Simulation summary

With PET-MAD-S 1.6 (machine-learned potential), we obtain for YSc<sub>6</sub>InN<sub>8</sub> [No. 12] an E<sub>f</sub> of -1.88 eV per atom.
With PBEsol, we obtain for NbTi3O8 [P2/m] an E<sub>f</sub> of -3.02 eV per atom.
With LDA, we obtain for Ga<sub>3</sub>SbN<sub>4</sub> [No. 215] (remark: doubtful: it includes the strain energy of another functional's geometry) an E<sub>f</sub> of -0.17 eV per atom.
Calculations on Eu3Ir4Ge4 [I-43m] with PBE+U yield an E<sub>f</sub> of -0.64 eV per atom.